N12 predicts that the (101) surface of AgSn [I4/m, tetragonal] (8.9 Å slab) (remark: doubtful: it includes the strain energy of another functional's geometry) has a surface energy of 0.41 J/m².